Calculated properties

| Compound | System | Theory | Remark | Result |
|---|---|---|---|---|
| arsenic vacancy near the Al₂O₃/In₀.₅Ga₀.₅As(110) interface | at 7.1 Å into In₀.₅Ga₀.₅As off interface 1, the In₀.₅Ga₀.₅As (110) upper face bordering Al₂O₃, with bonds to 2 Ga and 2 In | HSE06 hybrid DFT | one site in one model; one charge is only metastable; this method missed its lab check | +1/0 trap level above the In₀.₅Ga₀.₅As valence band edge 0.74 eV; CTL (+1/0) depth below the In₀.₅Ga₀.₅As CBM -0.22 eV; (+1/0) charge transition level above the VBM of amorphous Al₂O₃ 4.77 eV; CTL (+1/0) depth below the a-Al₂O₃ CBM 0.66 eV; +1/-1 trap level above the In₀.₅Ga₀.₅As valence band edge 0.59 eV; CTL (+1/-1) depth below the In₀.₅Ga₀.₅As CBM -0.07 eV |
| P_In near the pseudomorphic In₀.₅Ga₀.₅As/InP(001) heterointerface | d = 6.8 Å from interface 1 into InP, NN: 4 P | r2SCAN meta-GGA | one site in one model; one charge is only metastable; the same calculation in HSE06 missed its lab check | +2/+1 trap level above the In₀.₅Ga₀.₅As valence band edge 0.23 eV; +1/0 trap level above the In₀.₅Ga₀.₅As valence band edge 0.40 eV; 0/-1 trap level above the In₀.₅Ga₀.₅As valence band edge 0.97 eV |